Calculated properties

HSE12s run on Rb2KAs (P63/mmc), (11-20) surface, 14.6 Å film finished: E_vac − E_VBM = 2.5 eV